{"compound": "TaAu", "space_group": "P4/mmm", "system": "on the lattice of TaPt", "method": "LDA", "remark": "without LO-TO splitting", "top optical phonon [cm⁻¹]": 188}
{"compound": "TaNiSi4", "space_group": "R-3m", "method": "PBEsol", "remark": "without LO-TO splitting", "top optical phonon [cm⁻¹]": 415}